First-principles data

When GePtO4 (#10) is calculated with r2SCAN-L (remark: doubtful), the hole mass (harmonic mean over directions) is 1.745 m_e. We ran mBJ on Pb3SrO4 (#65) (remark: doubtful) and found that its hole mass (harmonic mean over directions) is 0.207 m_e. When Ag5AlF8 (#12) is calculated with r²SCAN (remark: doubtful), the hole mass (harmonic mean over directions) is 3.387 m_e. When ordered ZnS0.4Te0.6 (#119) is calculated with r²SCAN, the hole mass (harmonic mean over directions) is 0.296 m_e. When Ba3Pb3Sr2Ta4O18 (#174) is calculated with r²SCAN, the hole mass (harmonic mean over directions) is 5.702 m_e, the highest zone-centre vibration of the computed cell is 818.7 cm⁻¹ and the energy of mixing from Ba3SrTa2O9 and Pb3SrTa2O9 in the P63/m structure is 5.405 meV/atom. When YAgS2 (#156) is calculated with r²SCAN, the hole mass (harmonic mean over directions) is 0.995 m_e. When Sc2BiAsO6 (R3m) is calculated with HSE (remark: doubtful), the hole mass (harmonic mean over directions) is 1.720 m_e. When Sr4PbO5 (I4) is calculated with r²SCAN (remark: doubtful), the hole mass (harmonic mean over directions) is 0.853 m_e. We ran v2-sregTM on BiInSb2Se6 (#8) (remark: doubtful) and found that its hole mass (harmonic mean over directions) is 0.418 m_e. When MgBeSi2P4 (#82) is calculated with HSE12, the hole mass (harmonic mean over directions) is 0.363 m_e. We ran GGA-PBEsol on La4N2Te3 (#15) (remark: doubtful) and found that its hole mass (harmonic mean over directions) is 0.892 m_e. We ran GGA-PBEsol on BeZn3TeS3 (R3m) and found that its hole mass (harmonic mean over directions) is 0.379 m_e, its shear modulus (Hill average) is 35.32 GPa, its Young's modulus (Hill average) is 91.12 GPa, its elastic constant C11 is 125.2 GPa and its elastic constant C12 is 47.87 GPa. When Mo4TeSSe6 (#8) is calculated with r2SCAN+D3(BJ), the hole mass (harmonic mean over directions) is 0.947 m_e, the highest zone-centre vibration of the computed cell is 409.4 cm⁻¹ and the energy of mixing from Mo2SSe3 and Mo2TeSe3 in the C2/m structure is 2.476 meV/atom. We ran GGA-PBEsol on Rb2Li2SnO4 (C2/m) and found that its hole mass (harmonic mean over directions) is 1.955 m_e, its shear modulus (Hill average) is 38.67 GPa, its Young's modulus (Hill average) is 97.87 GPa, its Poisson's ratio (Hill average) is 0.265 and its longitudinal speed of sound in a polycrystal is 4.906 km/s. When HfSiGe2O8 (Cmmm) is calculated with r²SCAN, the hole mass (harmonic mean over directions) is 1.709 m_e. When Sr2Sn4TeS5 (#5) is calculated with AM05 (remark: doubtful), the hole mass (harmonic mean over directions) is 0.159 m_e.